Simulation summary

compound; space group; method; computed band-gap energy [eV]
CoGa; P2_13; DFT (PBEsol); 0.00